Simulation summary

| Crystal | Space group | System | Theory | Remark | Formation energy with Fermi level at valence band top (charge +3) [eV] | Formation energy with Fermi level at valence band top (charge +2) [eV] | Formation energy with Fermi level at valence band top (charge +1) [eV] | Formation energy with Fermi level at valence band top (charge 0) [eV] | Formation energy with Fermi level at valence band top (charge -1) [eV] | Formation energy with Fermi level at valence band top (charge -2) [eV] |
|---|---|---|---|---|---|---|---|---|---|---|
| NaAuI₄O₁₂ | P1 | vacant Au site, at the chemical potentials of the host's decomposition phases | r2SCAN with HSE06 band edges | further charges may be stable | -1.44 | -0.54 | -0.04 | 2.48 | 4.43 | 7.07 |